DFT results

| Crystal | Space group | Theory | Remark | Mixing energy relative to NaLiV₂S₄ and NaLiV₂Se₄ in the P3̄m1 structure [meV/atom] |
|---|---|---|---|---|
| V₂LiNaSe₃S | C2/m, no. 12 | r²SCAN+D3(BJ) | doubtful: it includes the strain energy of another functional's geometry | 8.542 |